Computed values

When hexagonal Fe3Ge2Tl (P6/mmm) is calculated with PBEsol+DMFT (remark: not the ground state), the computed band gap Eg is 0.0 eV.
When triclinic C14H10In2Cl4O4 (P-1) is calculated with HSE06+D3(BJ), the computed band gap Eg is 4.4 eV.
When trigonal Ge2O6Ti (P-31m) is calculated with PBEsol, the computed band gap Eg is 2.1 eV.
When trigonal Mo2NbO8 (P-3m1) is calculated with PBEsol+DMFT, the computed band gap Eg is 0.0 eV.
When orthorhombic Ca2HfS4 (Pbam) is calculated with HSE06, the computed band gap Eg is 2.4 eV.
When tetragonal F8Na2U (I4/mmm) ((001)-plane biaxial strain: +3.6%) is calculated with DD-r²SCANH, the computed band gap Eg is 8.4 eV.
When Pt3SSe5 (P31m) (+0.5% uniaxial strain along [11-20]) is calculated with rev-vdW-DF2, the computed band gap Eg is 0.0 eV.
When monoclinic O6Pb2SnZr (Pm) (+1.5% equibiaxial strain in (001), other strain components zero) is calculated with LDA, the computed band gap Eg is 2.0 eV.
When monoclinic Pb5Se5Te (C2/m) is calculated with HSE06, the computed band gap Eg is 0.0 eV.
When As4Te3S3 (Cm) (+2.4% biaxial strain in the (001) plane) is calculated with HSE06+D3, the computed band gap Eg is 1.1 eV.
When rhombohedral Bi3SbSeTe5 (R3m) ((0001)-plane biaxial strain: +1%) is calculated with r²SCAN+D3(BJ), the computed band gap Eg is 0.5 eV.
We ran HSE06 on tetragonal GeSn4Te5 (I4) ((001)-plane biaxial strain: +1%) and found that its computed band gap Eg is 0.8 eV.
When triclinic AlBrF (P-1) is calculated with GW (G0W0@PBEsol), the computed band gap Eg is 5.0 eV.
We ran HSE06+D3 on triclinic SSe3 (P1) and found that its computed band gap Eg is 2.3 eV.
We ran r2SCAN on tetragonal CrPt4 (I4/m) (with the lattice vectors of CrRh4) and found that its computed band gap Eg is 0.0 eV.
When rhombohedral GeO14Sc4Si3 (R-3m) is calculated with B1WC, the computed band gap Eg is 5.2 eV.